DFT results

Task: estimate the r²SCAN result for AlGe9Si2 [P-1] (far pair).
Answer: shortest Al–Al distance 4.591 Å